DFT results

We ran HSE06 on Ga$_{2}$Ag$_{3}$Sr (P6/mmm, No. 191) and found that its density of states within about 0.4 eV of the Fermi energy is 0.391 states/eV per atom.
We ran PBEsol on a neutral zirconium vacancy defect (Vac$_{\mathrm{Zr}}$) in ZrLaGe (P4/nmm, No. 129) (24-site supercell) and found that its density of states within about 0.4 eV of the Fermi energy is 1.131 states/eV per atom.